According to B3LYP-D4/C-PCM, the third transition state in the aqueous cleavage of the Ge-O bond of Ge(OH)2F-OGe(OH)3 (a cluster model of GeO2) by acid hydrolysis with H3O⁺ (3 further explicit waters, etchant at 1 mol/L, associative path; at this point: H transfer) has a d(Ge–O) for the bond to the leaving group of 1.930 Å and an imag. freq. (abs. value) of 284 1/cm.

At the B3LYP-D4/C-PCM level, the second transition state for Ge–O bond cleavage in the GeO₂ cluster model Ge(OH)₂F-OGe(OH)₃ by HF and H₃O⁺ in aqueous solution (3 further explicit waters, etchant at 1 mol/L, its parts already together, associative path; at this point: H transfer) shows a d(Ge–O) for the bond to the leaving group of 1.936 Å and an imag. freq. (abs. value) of 484 1/cm.

At the B3LYP-D4/C-PCM level, the first intermediate in the aqueous cleavage of the Ge-O bond of Ge(OH)3-OSiH3 (a cluster model of SiGe's oxide) by acid hydrolysis with H3O⁺ (3 further explicit waters, etchant at 1 mol/L, associative path; at this point: adduct) shows a d(Ge–O) for the bond to the leaving group of 1.820 Å.

At the B3LYP-D4/C-PCM level, the third transition state in the aqueous cleavage of the Ge-O bond of Ge(OH)F2-OGe(OH)3 (a cluster model of GeO2) by HF with H3O⁺ (3 further explicit waters, etchant at 1 mol/L, its parts already together, associative path; at this point: H transfer) shows a d(Ge–O) for the bond to the leaving group of 1.919 Å and an imag. freq. (abs. value) of 422 1/cm.

At the B3LYP-D4/C-PCM level, the first transition state in the aqueous cleavage of the Ge-O bond of Ge(OH)2F-OSiH3 (a cluster model of SiGe's oxide) by HF (3 further explicit waters, etchant at 1 mol/L, associative path; at this point: Ge-F forms and H transfer) shows a d(Ge–O) for the bond to the leaving group of 1.753 Å, an imag. freq. (abs. value) of 106 1/cm, a length of the partially formed Ge-F bond of 2.536 Å and a bond angle between the attacking and departing groups of 80 °.

According to B3LYP-D4/C-PCM, the first transition state in the aqueous cleavage of the Ge-O bond of GeCl2(OH)-OGeH3 (a cluster model of GeO2) by HF2⁻ (3 further explicit waters, etchant at 1 mol/L, associative path; at this point: Ge-F forms) has a d(Ge–O) for the bond to the leaving group of 1.756 Å, an imag. freq. (abs. value) of 34 1/cm, a length of the partially formed Ge-F bond of 2.633 Å and a bond angle between the attacking and departing groups of 76 °.

According to B3LYP-D4/C-PCM, the third transition state in the aqueous cleavage of the Ge-O bond of Ge(OH)F2-OGe(OH)3 (a cluster model of GeO2) by H2O2 (keeping its O-O bond) (3 further explicit waters, etchant at 1 mol/L, associative path; at this point: H transfer) has a d(Ge–O) for the bond to the leaving group of 1.847 Å and an imag. freq. (abs. value) of 248 1/cm.

According to B3LYP-D4/C-PCM, the second intermediate in the aqueous cleavage of the Ge-O bond of Ge(OH)2F-OGe(OH)3 (a cluster model of GeO2) by water (3 further explicit waters, in pure water, associative path; at this point: adduct) has a d(Ge–O) for the bond to the leaving group of 1.802 Å.

According to B3LYP-D4/C-PCM, GeCl(OH)₂-OGeH₃ in water (reactant state, dash marks the bond to be attacked) has a d(Ge–O) for the bond to the leaving group of 1.748 Å.

At the B3LYP-D4/C-PCM level, the second transition state in the aqueous cleavage of the Ge-O bond of Ge(OH)3-OGe(OH)3 (a cluster model of GeO2) by acetic acid (3 further explicit waters, etchant at 1 mol/L, associative path; at this point: H transfer) shows a d(Ge–O) for the bond to the leaving group of 1.920 Å and an imag. freq. (abs. value) of 492 1/cm.

At the B3LYP-D4/C-PCM level, the intermediate in the aqueous cleavage of the Ge-O bond of Ge(OH)3-OSiH3 (a cluster model of SiGe's oxide) by HO2⁻ (keeping its O-O bond) (3 further explicit waters, etchant at 1 mol/L, associative path; at this point: adduct) shows a d(Ge–O) for the bond to the leaving group of 1.863 Å.

At the B3LYP-D4/C-PCM level, the first transition state in the aqueous cleavage of the Ge-O bond of GeH2(SiH3)-OH (a cluster model of SiGe) by acid hydrolysis with H3O⁺ (3 further explicit waters, etchant at 1 mol/L, associative path; at this point: Ge-O forms and H transfer) shows a d(Ge–O) for the bond to the leaving group of 1.905 Å, an imag. freq. (abs. value) of 222 1/cm, a length of the partially formed Ge-O bond of 2.831 Å and a bond angle between the attacking and departing groups of 166 °.

According to B3LYP-D4/C-PCM, the second transition state in the aqueous cleavage of the Ge-O bond of Ge(OH)3-OGe(OH)3 (a cluster model of GeO2) by NH2OH (by its O) (3 further explicit waters, etchant at 1 mol/L, associative path; at this point: H transfer) has a d(Ge–O) for the bond to the leaving group of 1.999 Å and an imag. freq. (abs. value) of 629 1/cm.

At the B3LYP-D4/C-PCM level, the first transition structure for hydrolytic scission of the Ge-O bond of Ge(OH)F₂-OGe(OH)₃, a molecular model of GeO₂, in water (3 further explicit waters, in pure water, associative path; at this point: Ge-O forms) shows a d(Ge–O) for the bond to the leaving group of 1.738 Å, an imag. freq. (abs. value) of 54 1/cm, a length of the partially formed Ge-O bond of 3.072 Å and a bond angle between the attacking and departing groups of 83 °.

At the B3LYP-D4/C-PCM level, the first transition state in the aqueous cleavage of the Ge-O bond of GeCl(OH)2-OGeH3 (a cluster model of GeO2) by acid hydrolysis with H3O⁺ (3 further explicit waters, etchant at 1 mol/L, associative path; at this point: Ge-O forms and H transfer) shows a d(Ge–O) for the bond to the leaving group of 1.841 Å, an imag. freq. (abs. value) of 485 1/cm, a length of the partially formed Ge-O bond of 2.282 Å and a bond angle between the attacking and departing groups of 175 °.

According to B3LYP-D4/C-PCM, the GeO₂ model cluster Ge(OH)₂F-OGe(OH)₃ at the first transition state of its germanium–oxygen bond cleavage by HF in aqueous medium (3 further explicit waters, etchant at 1 mol/L, associative path; at this point: Ge-F forms and H transfer) has a d(Ge–O) for the bond to the leaving group of 1.757 Å, an imag. freq. (abs. value) of 88 1/cm, a length of the partially formed Ge-F bond of 2.491 Å and a bond angle between the attacking and departing groups of 84 °.